DFT results

ωB97M-V//ωB97X-D3(BJ) run on gaseous SeMe(NCO), name: (isocyanato)(methyl)selenium finished: Se 4p share of the orbital emptied by vertical ionization = 75 %, N 2p share of the orbital emptied by vertical ionization = 11 %, O 2p share of the orbital emptied by vertical ionization = 7 %, root-mean-square radius of the orbital emptied by vertical ionization = 1.8 Å
ωB97M-V//ωB97X-D3(BJ) run on gaseous Se(SiMe3), name: (trimethylsilyl)selenium finished: Se 4p share of the orbital emptied by vertical ionization = 92 %, C 2p share of the orbital emptied by vertical ionization = 5 %, root-mean-square radius of the orbital emptied by vertical ionization = 1.6 Å
ωB97M-V//ωB97X-D3(BJ) run on gaseous Se(NMe2)(OH), name: (dimethylamido)(hydroxo)selenium finished: Se 4p share of the orbital emptied by vertical ionization = 87 %, O 2p share of the orbital emptied by vertical ionization = 6 %, root-mean-square radius of the orbital emptied by vertical ionization = 1.5 Å
ωB97M-V//ωB97X-D3(BJ) run on gaseous SeCl(SMe), name: chloro(methanethiolato)selenium finished: Se 4p share of the orbital emptied by vertical ionization = 71 %, Cl 3p share of the orbital emptied by vertical ionization = 17 %, S 3p share of the orbital emptied by vertical ionization = 6 %, root-mean-square radius of the orbital emptied by vertical ionization = 1.8 Å
ωB97M-V//ωB97X-D3(BJ) run on gaseous Se(OH)(OEt), name: ethoxo(hydroxo)selenium finished: Se 4p share of the orbital emptied by vertical ionization = 84 %, O 2p share of the orbital emptied by vertical ionization = 11 %, root-mean-square radius of the orbital emptied by vertical ionization = 1.5 Å
ωB97M-V//ωB97X-D3(BJ) run on gaseous SeF2, name: selenium difluoride finished: Se 4p share of the orbital emptied by vertical ionization = 82 %, F 2p share of the orbital emptied by vertical ionization = 17 %, root-mean-square radius of the orbital emptied by vertical ionization = 1.4 Å
ωB97M-V//ωB97X-D3(BJ) run on gaseous SeCl, name: selenium monochloride finished: Se 4p share of the orbital emptied by vertical ionization = 83 %, Cl 3p share of the orbital emptied by vertical ionization = 16 %, root-mean-square radius of the orbital emptied by vertical ionization = 1.6 Å
ωB97M-V//ωB97X-D3(BJ) run on gaseous SeI, name: selenium monoiodide finished: Se 4p share of the orbital emptied by vertical ionization = 75 %, I 5p share of the orbital emptied by vertical ionization = 25 %, root-mean-square radius of the orbital emptied by vertical ionization = 1.8 Å